First-principles data

Fe_4 cluster on the hydroxylated (-111) surface of monoclinic HfO2 with 2.3 nm⁻² terminal OH and 2.3 nm⁻² bridging OH, without surface reaction | HSE06+D3(BJ)//r²SCAN+rVV10 (remark: the same calculation in r2SCAN+rVV10 missed its lab check) | ΔE(upright or heaped − flat-lying): 0.53 eV
amorphous SiO2 surface carrying 4.1 × 10¹⁴ OH/cm², band of the rock of CH3 bonded to N (mixed with the antisymmetric deformation of CH3 bonded to N; the highest in wavenumber of 3 such; one mode per cell) at the reacting site before the step O-H* + (O)2Hf(C5H5)(NMe2)* → (O)3Hf(C5H5)* + HNMe2 (earlier: HfCp(NMe2)3 binds at O-H and loses NMe2 as HNMe2, then the grafted group loses NMe2 as HNMe2 to another O-H), cell area 1.5 nm² | r²SCAN+rVV10 (remark: not checked against measurements; one small patch, and a learned potential made the glass) | integrated IR absorption intensity per cell, polarised along the surface normal: 0.8 km/mol